Calculated properties

[MACE-MPA-0 (machine-learned potential)] Zr4C2SSe (P-6m2, hexagonal): E_f = -1.29 eV atom⁻¹
[SG4] ZnSn4SeTe4 (I4mm): E_f = -0.27 eV atom⁻¹
[PBEsol+D3] chalcopyrite zinc tin antimonide (remark: doubtful: it includes the strain energy of another functional's geometry): E_f = 0.00 eV atom⁻¹
[DFT-LDA] Zn2SnTl2Te4 (C2/m, monoclinic): E_f = -0.22 eV atom⁻¹
[DFT (PBEsol)] MgHf2C (R-3m): E_f = -0.53 eV atom⁻¹
[MS1] Sn2BaTl2Te4 (C2/m, monoclinic): E_f = -0.58 eV atom⁻¹
[DFT (PBEsol)] GaAlTi6C2 (Fm-3m, cubic): E_f = -0.67 eV atom⁻¹
[DFT-LDA] GaAlFe (Fdd2, orthorhombic): E_f = -0.33 eV atom⁻¹
[LAK] Pb2Si (Imma, orthorhombic) (remark: doubtful: it includes the strain energy of another functional's geometry): E_f = 0.30 eV atom⁻¹
[r2SCAN meta-GGA] SrS3 (Aea2): E_f = -1.23 eV atom⁻¹
[MS1] Ti2Si (P63/mmc, hexagonal): E_f = -0.57 eV atom⁻¹
[r2SCAN meta-GGA] CsK3Au2Bi2 (Pm): E_f = -0.52 eV atom⁻¹
[r2SCAN meta-GGA] ScYN2 (P3m1, trigonal): E_f = -2.03 eV atom⁻¹
[revTPSS] SnTiS2Se2 (P-3m1, trigonal) (remark: doubtful: it includes the strain energy of another functional's geometry): E_f = -0.81 eV atom⁻¹
[DFT-LDA] Pt3Ti5 (Cmmm, orthorhombic) (remark: doubtful: it includes the strain energy of another functional's geometry): E_f = -0.72 eV atom⁻¹
[WC] AlInNa2Se4 (I-4, tetragonal) (remark: doubtful: it relaxed to a cell whose proportions differ from the given one's by over 8%): E_f = -0.94 eV atom⁻¹
[r²SCAN+SOC] BiLaNa2Se4 (P2/m, monoclinic): E_f = -1.40 eV atom⁻¹
[WC] Sn3C2Si3 (P3m1, trigonal): E_f = 0.20 eV atom⁻¹
[LAK] GaAuV (P-62m, hexagonal) (remark: not the ground state; doubtful: it includes the strain energy of another functional's geometry): E_f = -0.09 eV atom⁻¹
[DFT (PBEsol)] RhLiSe2 (R-3m, rhombohedral): E_f = -0.68 eV atom⁻¹
[DFT (PBEsol)] Nb2SrBa2O8 (R-3m, rhombohedral): E_f = -2.94 eV atom⁻¹
[AM05] Hg2Cs (Imma, orthorhombic) (remark: doubtful: it includes the strain energy of another functional's geometry): E_f = -0.24 eV atom⁻¹
[BLYP] Al3PtIr2Ti3 (P-62m, hexagonal): E_f = -0.96 eV atom⁻¹
[DFT-LDA] PdYLiSi (F-43m, cubic): E_f = -0.77 eV atom⁻¹
[HSE06 hybrid DFT] Sn2RbCsBr6 (R32, rhombohedral): E_f = -1.33 eV atom⁻¹
[HSE06 hybrid DFT] PtRh3 (I4/mmm, tetragonal): E_f = -0.02 eV atom⁻¹
[r2SCAN meta-GGA] Sn5Si3C2 (R3m, rhombohedral): E_f = 0.62 eV atom⁻¹
[PBEsol+D3(BJ)] ZnAgAu5 (P4/mmm, tetragonal) (remark: doubtful: it includes the strain energy of another functional's geometry): E_f = -0.01 eV atom⁻¹
[r2SCAN meta-GGA] ZnMgSe2 (P-4m2, tetragonal): E_f = -1.14 eV atom⁻¹
[DFT-LDA] Ta2GeSi3 (C2, monoclinic) (remark: doubtful: it includes the strain energy of another functional's geometry): E_f = -0.44 eV atom⁻¹
[DFT (PBEsol)] ZnSrGeS4 (I-4, tetragonal): E_f = -1.04 eV atom⁻¹
[MS2] Mg3ZnO4 (Pm-3m) (remark: doubtful: it includes the strain energy of another functional's geometry): E_f = -2.41 eV atom⁻¹